First-principles data

Crystal; Case; Functional; Remark; Result
bare Ru(0001); "surface Ru atom (bonded to H and 9 Ru; level with the adsorbate-free surface's top heavy atom; one of 2 alike) beside intact adsorbed Ta(NtBu)(NEt2)3, coverage 0.63 per nm²"; r2SCAN ΔSCF on r2SCAN+rVV10 geometries; its lab check passed, but had no case like this; "Ru 3d5/2 core-level binding energy relative to E_F (calibrated against one experimental peak) 279.66 eV; Ru 3d5/2 CLS relative to the substrate component -0.33 eV; ΔBE_initial(Ru 3d5/2) vs. substrate peak -0.28 eV; final-state term of ΔE_B(Ru 3d5/2) relative to the substrate peak -0.05 eV"
(101)-oriented α-cristobalite SiO2 with a single-silanol surface concentration of 4.9 × 10¹⁴ cm⁻²; "Ru atom (in HORu; bonded to O, and to O of the surface) of the adsorbed product of the step O-Ru(C5H5)* + H2O + H2O → O-Ru(OH)* + CpH + H2O (earlier: RuCp2 binds at O-H and loses Cp as CpH), surface coverage 0.61 nm⁻²"; HSE06 ΔSCF on r2SCAN+rVV10 geometries; "its lab check passed, but had no case like this; its calibration, in a metal, may not carry over; the product may have lower forms; less sure, as electrons probably drifted into a level that the hole pulls down; about the mean of a spin-split line; functionals disagree widely; less sure for a transition metal in a compound"; Ru 3d5/2 binding energy (referenced to the vacuum level of the adsorbate-free surface, calibrated to one measured line) 288.79 eV
hydroxyl-covered (0001) face of alpha-Al2O3 bearing 15.3 bridged OH groups per square nanometre; "Ru atom (in a molecule with no bond to the surface; bonded to 10 C) of intact adsorbed RuCp2, surface coverage 0.73 nm⁻²"; PBEsol ΔSCF on r2SCAN+rVV10 geometries; "its lab check passed, but had no case like this; its calibration, in a metal, may not carry over; less sure for a transition metal in a compound"; Ru 3d5/2 binding energy (referenced to the vacuum level of the adsorbate-free surface, calibrated to one measured line) 284.85 eV